When the CH3C(O)CC(CH2)O + O → CH3C(O)CC(CH)O + OH reaction with all species adsorbed on Ir(211) is calculated with optB88-vdW//rev-vdW-DF2 (remark: the same calculation in rev-vdW-DF2 missed its lab check), the activation barrier with respect to the separately adsorbed reactants is 1.60 eV.